Calculations on V4S7 [P2_1/m, monoclinic] with r2SCAN meta-GGA yield a reflectivity at 58.4 nm (TDDFT) of 11.0 %, a reflectivity at 30.4 nm (TDDFT) of 0.06 %, an absorption length at 58.4 nm (TDDFT) of 12.6 nm and an absorption length at 30.4 nm (TDDFT) of 105.6 nm.